Relaxed structures from a DFT study of these cases:
- an O vacancy with added 2 F near the interface of orthorhombic HfO2(100) on amorphous SiO2
- an O vacancy near the interface of orthorhombic HfO2(100) on amorphous SiO2

They can include metastable forms and reference structures, such as a clean host or a free molecule. Learned potentials proposed many of the starting structures, and made any amorphous part.

A periodic cell (F2Hf50O173Si37), relaxed in r2SCAN:
262
Lattice="11.2608 0 0 0.0512 11.2991 0 0 0 25.829" pbc="T T T"
O 11.153 10.249 0.024
O 6.691 1.104 0.144
O 2.865 6.03 0.175
O 4.928 7.662 0.223
O 9.261 1.935 0.316
O 0.329 6.781 0.321
O 7.23 8.865 0.262
O 4.843 4.157 0.418
O 2.44 10.931 0.385
Hf 2.401 1.863 0.937
Hf 1.082 4.97 0.934
Hf 9.067 4.14 0.954
Hf 3.538 9.303 1.069
Hf 11.242 8.6 1.174
Hf 6.797 10.71 1.247
Hf 4.614 5.888 1.288
Hf 10.424 0.634 1.432
Hf 5.872 2.814 1.354
Hf 8.191 7.406 1.393
O 8.75 10.724 1.739
O 4.217 1.617 1.782
O 10.86 3.712 1.841
O 6.553 6.202 1.864
O 1.843 8.442 1.879
O 0.947 1.117 2.45
O 7.668 3.344 2.42
O 2.016 3.422 2.419
O 5.313 10.079 2.396
O 9.884 7.929 2.541
O 8.856 5.613 2.571
O 4.143 7.911 2.65
O 6.462 1.04 2.713
O 3.218 5.595 2.664
O 10.996 10.214 2.667
O 0.717 6.135 2.944
O 5.288 4.018 3.031
O 7.472 8.646 2.994
O 3.015 10.697 3.033
O 9.767 1.636 3.118
Hf 4.594 0.539 3.596
Hf 0.263 2.868 3.604
Hf 7.029 5.125 3.637
Hf 2.404 7.324 3.603
Hf 9.231 9.689 3.7
Hf 7.917 1.834 4.007
Hf 3.414 4.087 4.008
Hf 10.262 6.31 4.006
Hf 5.624 8.586 3.961
Hf 1.261 10.863 3.976
O 3.475 1.986 4.456
O 10.293 4.245 4.513
O 5.796 6.523 4.473
O 1.24 8.774 4.497
O 8.045 11.076 4.511
O 0.504 1.315 5.026
O 7.265 3.585 5.047
O 9.517 8.107 5.037
O 5.033 10.348 5.025
O 2.727 5.837 5.103
O 1.66 3.568 5.198
O 8.424 5.836 5.201
O 10.667 10.369 5.243
O 6.132 1.328 5.282
O 3.924 8.082 5.262
O 4.639 4.275 5.721
O 0.158 6.542 5.72
O 6.898 8.819 5.692
O 2.442 11.068 5.734
O 9.116 2.043 5.756
Hf 2.301 1.829 6.261
Hf 9.065 4.102 6.274
Hf 4.543 6.35 6.268
Hf 0.062 8.635 6.251
Hf 6.804 10.893 6.263
Hf 10.329 0.658 6.592
Hf 5.838 2.896 6.639
Hf 1.357 5.149 6.636
Hf 8.061 7.43 6.579
Hf 3.634 9.672 6.62
O 6.38 6.231 7.115
O 1.901 8.548 7.125
O 8.636 10.805 7.115
O 4.106 1.76 7.191
O 10.889 3.984 7.167
O 0.841 1.167 7.606
O 9.839 7.971 7.613
O 7.615 3.451 7.693
O 3.136 5.679 7.659
O 5.396 10.229 7.671
O 8.737 5.688 7.821
O 10.991 10.211 7.81
O 6.489 1.192 7.897
O 1.997 3.405 7.876
O 4.243 7.982 7.886
O 0.756 6.29 8.317
O 9.747 1.748 8.413
O 5.26 3.963 8.417
O 7.47 8.523 8.352
O 3.061 10.794 8.391
Hf 9.139 9.76 8.841
Hf 0.209 2.898 8.91
Hf 6.914 5.241 8.908
Hf 2.472 7.444 8.859
Hf 4.735 0.652 8.952
Hf 10.149 6.473 9.137
Hf 1.213 10.842 9.144
Hf 7.902 1.934 9.282
Hf 3.443 4.013 9.315
Hf 5.654 8.683 9.334
O 1.185 8.795 9.649
O 5.646 6.593 9.719
O 8.037 11.18 9.792
O 10.395 4.421 9.851
O 3.513 1.949 9.97
O 0.6 1.261 10.155
O 2.729 5.822 10.175
O 9.539 8.212 10.213
O 5.071 10.455 10.316
O 10.589 10.457 10.344
O 7.324 3.73 10.358
O 8.412 5.976 10.386
O 6.165 1.487 10.546
O 1.615 3.538 10.497
O 3.844 8.193 10.627
O 0.045 6.704 10.904
O 6.944 8.909 10.994
O 9.149 2.219 11.077
O 4.626 4.273 11.058
O 2.148 10.805 11.143
Hf 11.27 8.777 11.354
Hf 9.077 4.269 11.482
Hf 4.374 6.353 11.497
Hf 2.17 1.582 11.56
Hf 1.143 5.246 11.579
Hf 6.822 10.945 11.599
Hf 10.185 0.602 11.757
Hf 8.158 7.521 11.857
Hf 5.993 3.03 12.021
O 6.334 6.244 12.155
F 1.812 8.331 12.191
Hf 3.477 9.665 12.31
O 8.572 11.113 12.448
O 10.917 4.059 12.482
O 0.402 1.692 12.662
O 2.713 5.765 12.712
O 9.807 8.275 12.818
O 3.543 0.641 12.868
O 11.044 10.329 12.932
O 6.185 1.192 13.019
O 8.806 5.787 12.968
O 2.182 3.121 13.101
O 5.336 10.247 13.126
O 7.589 3.728 13.165
O 4.566 7.547 13.247
F 0.629 6.444 13.388
O 4.711 3.168 13.525
Si 6.067 7.053 13.61
O 7.246 8.119 13.586
Si 4.926 0.448 13.744
Si 0.489 3.19 13.66
Si 10.289 9.323 13.992
Si 7.89 5.063 14.13
O 2.743 9.563 14.148
Si 3.344 3.475 14.29
Si 2.026 5.79 14.335
O 0.984 4.502 14.599
O 6.52 5.831 14.62
O 10.812 2.46 14.767
O 0.254 8.699 14.798
O 3.362 4.95 14.903
O 9.159 9.643 15.105
O 2.22 7.134 15.226
Si 1.833 8.7 15.166
O 4.839 0.668 15.356
O 2.931 2.362 15.413
O 8.799 4.918 15.451
O 0.414 0.225 15.96
Si 10.986 1.676 16.147
Si 4.152 1.822 16.316
O 9.474 7.341 16.367
O 5.103 3.14 16.483
Si 9.195 8.932 16.587
O 9.477 1.414 16.681
Si 9.431 5.759 16.699
O 1.818 9.381 16.659
O 10.832 5.053 17.093
Si 0.624 10.378 17.112
O 0.54 2.6 17.212
O 7.524 3.1 17.27
O 7.778 9.139 17.402
O 10.454 9.611 17.37
Si 6.058 3.593 17.702
O 3.716 1.382 17.822
Si 8.673 2.153 17.863
Si 11.092 3.777 18.07
O 6.089 5.166 18.116
O 8.618 5.58 18.066
O 1.009 11.183 18.471
O 7.942 1.021 18.744
O 9.733 3.088 18.669
Si 7.073 8.904 18.872
O 5.573 2.765 19.003
Si 7.332 5.809 18.974
O 5.456 9.047 19.155
Si 4.276 1.851 19.292
O 0.739 4.246 19.305
O 7.308 7.375 19.29
O 1.25 6.859 19.655
O 7.796 9.932 19.891
Si 0.351 10.899 19.918
O 10.07 11.281 19.895
Si 8.435 0.086 19.958
O 4.741 0.544 20.1
O 0.495 9.319 20.118
O 3.306 2.657 20.335
Si 1.176 5.386 20.332
O 7.481 5.054 20.39
O 3.062 8.7 20.356
Si 1.534 8.187 20.546
Si 4.67 8.767 20.569
O 2.654 5.1 20.894
O 0.983 0.445 21.101
O 5.098 4.342 21.168
O 8.07 0.83 21.323
O 5.172 7.416 21.319
Si 3.584 3.895 21.383
O 0.199 5.458 21.634
Si 4.696 0.179 21.68
Si 6.597 4.605 21.661
O 5.036 9.9 21.674
O 1.115 7.869 22.083
O 7.245 3.245 22.223
O 3.269 0.466 22.325
Si 7.266 1.652 22.415
Si 1.694 0.674 22.517
O 5.771 1.049 22.515
O 6.496 5.756 22.806
Si 0.464 6.559 22.801
Si 5.455 7.003 22.863
O 3.392 3.662 22.985
O 1.393 2.15 23.118
O 4.079 6.67 23.633
O 10.359 6.743 23.644
O 1.248 10.9 23.64
O 6.161 8.206 23.721
O 8.098 1.418 23.789
O 1.607 6.157 23.86
Si 2.519 2.857 24.093
Si 2.81 6.943 24.636
O 3.312 1.745 24.938
O 2.638 8.476 25.128
Si 10.139 6.444 25.237
Si 5.859 8.688 25.215
Si 1.143 11.087 25.224
Si 7.896 1.947 25.269
O 1.877 3.591 25.456
O 10.628 4.792 25.498
O 7.402 3.447 25.618
O 5.186 10.115 25.598
O 0.583 1.255 25.75
O 8.592 5.906 25.795
O 9.638 7.996 25.816

A periodic cell (F2Hf50O173Si37, charge +2), relaxed in r2SCAN:
262
Lattice="11.2608 0 0 0.0512 11.2991 0 0 0 25.829" pbc="T T T"
O 11.152 10.236 0.018
O 6.697 1.073 0.128
O 2.836 6.02 0.195
O 4.912 7.657 0.216
O 9.265 1.892 0.295
O 0.3 6.745 0.33
O 7.219 8.836 0.263
O 4.845 4.129 0.425
O 2.44 10.919 0.386
Hf 2.415 1.839 0.916
Hf 9.066 4.098 0.919
Hf 1.063 4.932 0.902
Hf 3.535 9.29 1.065
Hf 11.249 8.577 1.152
Hf 6.806 10.684 1.229
Hf 5.886 2.777 1.332
Hf 4.615 5.877 1.254
Hf 10.433 0.607 1.414
Hf 8.194 7.378 1.387
O 8.759 10.688 1.74
O 4.23 1.579 1.773
O 10.857 3.673 1.829
O 6.547 6.173 1.866
O 1.841 8.414 1.891
O 0.957 1.09 2.449
O 7.684 3.31 2.404
O 2.028 3.402 2.413
O 5.335 10.054 2.397
O 9.903 7.895 2.534
O 8.864 5.578 2.561
O 4.154 7.891 2.636
O 6.482 1.01 2.707
O 3.282 5.571 2.684
O 11.01 10.183 2.656
O 0.743 6.083 2.948
O 7.49 8.604 3
O 3.029 10.661 3.025
O 9.78 1.6 3.12
O 5.315 3.935 3.053
Hf 4.608 0.507 3.57
Hf 0.279 2.834 3.578
Hf 7.037 5.081 3.609
Hf 2.419 7.287 3.58
Hf 9.246 9.655 3.674
Hf 5.637 8.551 3.933
Hf 7.933 1.8 3.986
Hf 3.435 4.043 3.987
Hf 10.277 6.27 3.977
Hf 1.27 10.832 3.951
O 3.476 1.938 4.451
O 10.309 4.203 4.513
O 5.814 6.485 4.473
O 1.259 8.74 4.499
O 8.063 11.041 4.513
O 0.518 1.285 5.029
O 7.289 3.548 5.05
O 9.54 8.069 5.026
O 5.049 10.313 5.014
O 2.743 5.798 5.11
O 1.675 3.532 5.199
O 8.44 5.797 5.183
O 3.934 8.041 5.232
O 10.669 10.34 5.229
O 6.151 1.292 5.284
O 4.656 4.232 5.721
O 0.16 6.493 5.725
O 6.918 8.783 5.687
O 2.443 11.029 5.728
O 9.128 2.003 5.768
Hf 2.313 1.79 6.233
Hf 9.085 4.062 6.241
Hf 4.576 6.308 6.225
Hf 0.081 8.592 6.218
Hf 6.829 10.849 6.228
Hf 8.096 7.385 6.536
Hf 10.352 0.623 6.567
Hf 5.866 2.866 6.616
Hf 1.374 5.11 6.608
Hf 3.648 9.627 6.566
O 6.412 6.183 7.102
O 1.919 8.495 7.123
O 8.652 10.787 7.137
O 4.132 1.722 7.159
O 10.901 3.941 7.176
O 0.854 1.137 7.622
O 9.862 7.93 7.612
O 7.64 3.412 7.711
O 3.163 5.634 7.666
O 5.412 10.194 7.65
O 8.763 5.646 7.8
O 4.28 7.932 7.831
O 11.038 10.161 7.769
O 6.514 1.156 7.921
O 2.002 3.38 7.883
O 0.78 6.239 8.338
O 7.506 8.495 8.322
O 3.087 10.76 8.344
O 5.278 3.935 8.411
O 9.761 1.698 8.463
Hf 2.517 7.391 8.816
Hf 9.177 9.709 8.79
Hf 4.728 0.641 8.879
Hf 0.205 2.882 8.898
Hf 6.945 5.186 8.868
Hf 10.175 6.363 9.115
Hf 1.246 10.815 9.09
Hf 5.698 8.653 9.232
Hf 7.905 1.915 9.295
Hf 3.444 4.045 9.261
O 5.69 6.569 9.665
O 1.285 8.783 9.675
O 10.303 4.319 9.827
O 3.525 1.976 9.86
O 8.095 11.17 9.885
O 0.606 1.205 10.183
O 2.745 5.811 10.21
O 9.585 8.123 10.18
O 10.609 10.361 10.24
O 5.118 10.425 10.285
O 7.316 3.681 10.414
O 8.402 5.945 10.378
O 3.869 8.163 10.523
O 6.115 1.468 10.565
O 1.63 3.512 10.56
O 6.968 8.927 10.916
O 4.637 4.271 11.04
O 0.043 6.564 10.985
O 2.486 10.92 11.039
O 9.151 2.149 11.172
Hf 0.051 8.627 11.271
Hf 4.478 6.364 11.404
Hf 2.326 1.614 11.466
Hf 9.036 4.276 11.503
Hf 6.708 10.969 11.498
Hf 10.308 0.583 11.575
Hf 1.258 5.221 11.768
Hf 8.204 7.56 11.784
Hf 5.932 3.082 12.106
O 6.389 6.354 12.138
F 1.858 8.228 12.209
Hf 3.554 9.56 12.162
O 8.726 10.82 12.303
F 0.39 10.316 12.389
O 10.868 3.927 12.464
O 0.517 1.496 12.704
O 3.758 1.266 12.828
O 2.964 5.914 12.75
O 9.821 8.497 12.78
O 8.842 5.874 12.975
O 5.221 10.441 13.025
O 6.338 1.258 13.085
O 4.636 7.771 13.117
O 2.012 3.402 13.221
O 7.53 3.867 13.187
Si 0.42 2.932 13.441
Si 6.116 7.246 13.543
O 7.285 8.313 13.464
O 9.526 11.055 13.52
O 4.684 3.593 13.634
Si 4.962 0.628 13.735
O 0.749 5.861 13.669
O 2.712 9.943 13.932
Si 7.88 5.205 14.147
Si 9.981 9.451 14.093
Si 2.205 6.199 14.237
Si 3.265 3.647 14.376
O 6.54 6.064 14.603
O 0.21 9.179 14.605
O 11.117 2.789 14.891
O 2.336 7.59 14.993
Si 1.808 9.121 14.983
O 2.91 5.037 15.121
O 4.85 0.8 15.343
O 8.945 9.368 15.295
O 2.925 2.453 15.418
O 8.735 5.015 15.493
O 0.328 0.341 15.932
Si 11.029 1.821 16.187
Si 4.145 1.92 16.344
O 9.457 1.673 16.518
O 1.825 9.626 16.526
O 5.049 3.264 16.56
O 9.696 7.277 16.571
Si 9.438 5.705 16.802
Si 9.227 8.809 16.792
O 10.793 4.893 17.12
Si 0.593 10.506 17.101
O 7.483 3.139 17.32
O 0.579 2.557 17.367
O 10.478 9.668 17.371
O 7.84 8.967 17.619
O 3.7 1.414 17.818
Si 8.642 2.161 17.827
Si 6.034 3.638 17.799
Si 11.059 3.705 18.201
O 8.615 5.574 18.165
O 6.094 5.192 18.266
O 0.964 11.264 18.475
O 7.998 0.886 18.572
O 9.691 3 18.746
O 5.577 2.723 19.045
Si 7.365 5.779 19.137
Si 7.084 8.825 19.066
O 5.456 8.933 19.204
Si 4.256 1.833 19.313
O 0.686 4.2 19.417
O 7.37 7.324 19.569
O 1.179 6.82 19.663
Si 8.406 0.106 19.931
Si 0.325 10.898 19.922
O 10.036 11.237 19.943
O 0.491 9.312 20.039
O 7.718 9.973 20.014
O 4.693 0.501 20.092
O 3.295 2.66 20.343
O 3.018 8.638 20.322
Si 1.151 5.371 20.391
O 7.529 4.939 20.501
Si 1.483 8.164 20.524
Si 4.611 8.69 20.588
O 2.646 5.108 20.912
O 0.974 0.418 21.106
O 8.032 1.037 21.174
O 5.095 4.347 21.177
Si 3.581 3.9 21.389
O 5.097 7.348 21.352
Si 4.671 0.123 21.673
O 0.18 5.443 21.688
O 4.955 9.839 21.678
Si 6.573 4.573 21.752
O 1.05 7.886 22.067
O 3.265 0.472 22.331
Si 7.243 1.628 22.417
O 7.135 3.226 22.409
Si 1.689 0.659 22.516
O 5.793 0.931 22.503
Si 0.427 6.58 22.815
O 6.47 5.748 22.865
Si 5.42 6.982 22.894
O 3.389 3.658 22.988
O 1.385 2.133 23.119
O 1.251 10.877 23.636
O 4.056 6.652 23.683
O 10.32 6.753 23.651
O 6.133 8.208 23.712
O 8.111 1.322 23.762
O 1.572 6.187 23.875
Si 2.519 2.838 24.079
Si 2.779 6.942 24.658
O 3.32 1.732 24.93
Si 7.907 1.896 25.231
Si 10.115 6.423 25.233
O 2.602 8.473 25.156
Si 5.849 8.68 25.209
Si 1.147 11.068 25.215
O 1.878 3.57 25.445
O 10.614 4.762 25.473
O 7.414 3.4 25.589
O 5.182 10.105 25.605
O 0.591 1.238 25.748
O 8.579 5.879 25.794
O 9.625 7.979 25.82

A periodic cell (F2Hf50O173Si37), relaxed in r2SCAN:
262
Lattice="11.2608 0 0 0.0512 11.2991 0 0 0 25.829" pbc="T T T"
O 11.156 10.231 0.013
O 6.692 1.077 0.115
O 2.847 6.019 0.212
O 4.914 7.644 0.223
O 9.264 1.9 0.287
O 0.307 6.755 0.338
O 7.219 8.84 0.255
O 4.852 4.147 0.404
O 2.442 10.922 0.387
Hf 2.402 1.845 0.931
Hf 9.062 4.11 0.929
Hf 1.067 4.944 0.932
Hf 3.536 9.3 1.095
Hf 11.247 8.584 1.168
Hf 6.802 10.691 1.231
Hf 5.874 2.791 1.328
Hf 4.617 5.871 1.291
Hf 10.424 0.614 1.417
Hf 8.193 7.387 1.394
O 8.754 10.697 1.721
O 4.222 1.595 1.764
O 10.851 3.675 1.824
O 6.554 6.185 1.863
O 1.839 8.42 1.892
O 0.951 1.092 2.437
O 7.671 3.319 2.396
O 2.013 3.406 2.409
O 5.324 10.053 2.386
O 9.896 7.901 2.539
O 8.861 5.585 2.558
O 4.145 7.887 2.641
O 6.467 1.018 2.687
O 3.246 5.571 2.688
O 10.995 10.192 2.651
O 0.728 6.088 2.943
O 5.297 3.978 3.02
O 7.482 8.619 2.986
O 3.022 10.663 3.004
O 9.767 1.609 3.103
Hf 4.603 0.517 3.58
Hf 0.266 2.839 3.591
Hf 7.036 5.095 3.624
Hf 2.413 7.293 3.606
Hf 9.239 9.661 3.69
Hf 5.634 8.557 3.946
Hf 7.917 1.808 3.986
Hf 3.42 4.054 4.008
Hf 10.269 6.275 3.997
Hf 1.263 10.833 3.955
O 3.462 1.952 4.427
O 10.296 4.207 4.503
O 5.804 6.492 4.464
O 1.244 8.743 4.494
O 8.045 11.051 4.482
O 0.5 1.286 5.005
O 7.27 3.556 5.038
O 9.525 8.077 5.027
O 5.035 10.316 4.996
O 2.721 5.804 5.117
O 1.662 3.535 5.199
O 8.435 5.8 5.184
O 3.922 8.042 5.229
O 10.672 10.34 5.222
O 6.132 1.301 5.251
O 9.111 2.009 5.746
O 4.644 4.247 5.705
O 0.151 6.499 5.724
O 6.909 8.788 5.67
O 2.442 11.04 5.693
Hf 2.294 1.792 6.247
Hf 4.559 6.316 6.248
Hf 0.059 8.603 6.245
Hf 6.816 10.866 6.235
Hf 9.071 4.064 6.263
Hf 10.327 0.625 6.573
Hf 5.852 2.871 6.626
Hf 1.349 5.11 6.638
Hf 8.083 7.398 6.558
Hf 3.626 9.639 6.577
O 4.112 1.74 7.133
O 6.401 6.189 7.092
O 1.899 8.503 7.12
O 8.655 10.758 7.072
O 10.885 3.942 7.164
O 0.831 1.139 7.583
O 9.859 7.921 7.612
O 5.393 10.197 7.61
O 7.628 3.416 7.703
O 3.144 5.638 7.668
O 8.748 5.651 7.805
O 4.253 7.933 7.823
O 11.01 10.173 7.785
O 6.481 1.182 7.867
O 1.977 3.381 7.89
O 0.762 6.244 8.345
O 7.497 8.485 8.304
O 3.048 10.792 8.297
O 9.741 1.693 8.421
O 5.262 3.948 8.393
Hf 2.496 7.4 8.838
Hf 9.147 9.741 8.822
Hf 4.72 0.641 8.889
Hf 0.189 2.849 8.93
Hf 6.942 5.184 8.888
Hf 10.149 6.372 9.142
Hf 1.219 10.822 9.119
Hf 5.69 8.651 9.226
Hf 7.904 1.881 9.309
Hf 3.431 4.043 9.277
O 5.662 6.549 9.648
O 1.257 8.789 9.679
O 7.931 11.142 9.656
O 3.526 2 9.843
O 10.284 4.311 9.816
O 0.645 1.207 10.127
O 2.726 5.817 10.217
O 9.568 8.133 10.183
O 5.08 10.394 10.196
O 10.534 10.39 10.305
O 7.311 3.689 10.406
O 8.396 5.958 10.396
O 6.093 1.488 10.543
O 3.847 8.15 10.508
O 1.615 3.531 10.568
O 6.893 8.847 10.914
O 4.632 4.277 11.029
O 11.277 6.552 11.001
O 2.545 10.921 10.972
O 9.139 2.122 11.173
Hf 11.286 8.628 11.3
Hf 2.273 1.595 11.438
Hf 4.482 6.367 11.397
Hf 9.04 4.253 11.497
Hf 6.69 10.949 11.501
Hf 1.26 5.233 11.795
Hf 8.223 7.623 11.845
Hf 10.114 0.425 11.88
Hf 5.941 3.084 12.086
O 6.387 6.333 12.145
Hf 3.519 9.552 12.149
F 1.865 8.165 12.194
O 8.444 10.824 12.158
F 0.578 10.292 12.298
O 10.854 3.966 12.505
O 0.528 1.55 12.632
O 2.995 5.883 12.763
O 9.841 8.65 12.803
O 3.633 1.227 12.877
O 8.841 5.898 12.981
O 5.176 10.441 13
O 6.231 1.298 13.079
O 4.632 7.762 13.103
O 1.994 3.441 13.236
O 7.544 3.866 13.187
Si 0.415 2.926 13.432
Si 6.101 7.221 13.542
O 7.267 8.291 13.51
O 4.669 3.57 13.613
Si 4.886 0.619 13.715
O 0.783 5.899 13.699
O 10.179 11.214 13.826
O 2.731 9.899 13.95
Si 7.878 5.211 14.133
Si 10.117 9.649 14.142
Si 2.254 6.188 14.252
Si 3.258 3.635 14.36
O 6.522 6.037 14.608
O 0.276 9.031 14.655
O 11.143 2.746 14.896
O 2.456 7.554 15.035
Si 1.855 9.06 15.011
O 2.939 5.016 15.139
O 4.813 0.762 15.339
O 9.006 9.412 15.289
O 2.915 2.454 15.422
O 8.734 5.022 15.488
O 0.492 0.328 16.023
Si 11.08 1.767 16.18
Si 4.136 1.899 16.322
O 9.513 1.588 16.542
O 5.067 3.228 16.54
O 9.699 7.285 16.587
O 1.903 9.559 16.569
Si 9.451 5.713 16.78
Si 9.275 8.839 16.76
O 10.805 4.894 17.099
Si 0.686 10.457 17.14
O 7.507 3.098 17.281
O 0.589 2.55 17.374
O 10.543 9.651 17.395
O 7.886 9.002 17.614
O 3.703 1.414 17.812
Si 8.668 2.127 17.805
Si 6.061 3.606 17.76
Si 11.059 3.704 18.177
O 6.119 5.164 18.226
O 8.64 5.551 18.156
O 1.066 11.179 18.54
O 7.987 0.888 18.583
O 9.691 2.997 18.728
O 5.594 2.72 19.029
Si 7.112 8.831 19.04
Si 7.376 5.768 19.1
O 5.481 8.952 19.201
Si 4.269 1.836 19.294
O 0.662 4.218 19.41
O 7.364 7.317 19.52
O 1.182 6.834 19.681
Si 8.424 0.098 19.924
O 10.057 11.254 19.894
O 7.747 9.957 20.021
Si 0.34 10.886 19.951
O 4.705 0.507 20.082
O 0.465 9.305 20.162
O 3.309 2.659 20.333
O 3.03 8.652 20.31
Si 1.144 5.374 20.389
O 7.526 4.951 20.481
Si 1.503 8.164 20.558
Si 4.627 8.705 20.578
O 2.641 5.098 20.9
O 0.944 0.445 21.136
O 8.06 1.008 21.189
O 5.092 4.353 21.167
O 5.102 7.362 21.35
Si 3.581 3.896 21.384
Si 4.673 0.136 21.663
Si 6.575 4.58 21.73
O 0.188 5.441 21.698
O 4.96 9.852 21.674
O 1.131 7.848 22.107
O 3.264 0.485 22.312
Si 7.255 1.63 22.408
O 7.147 3.228 22.371
Si 1.689 0.674 22.53
O 5.797 0.946 22.489
O 6.472 5.751 22.848
Si 0.459 6.559 22.841
Si 5.418 6.984 22.893
O 3.393 3.655 22.984
O 1.387 2.148 23.128
O 1.266 10.883 23.642
O 4.054 6.644 23.675
O 10.346 6.76 23.659
O 6.127 8.206 23.717
O 8.112 1.339 23.759
O 1.589 6.145 23.904
Si 2.522 2.85 24.094
Si 2.792 6.934 24.677
O 3.319 1.736 24.931
Si 7.904 1.906 25.233
Si 10.124 6.431 25.244
O 2.611 8.468 25.153
Si 5.842 8.674 25.22
Si 1.149 11.069 25.224
O 1.881 3.579 25.456
O 10.619 4.773 25.481
O 7.412 3.41 25.58
O 5.174 10.101 25.602
O 0.586 1.239 25.74
O 8.582 5.887 25.789
O 9.629 7.985 25.822
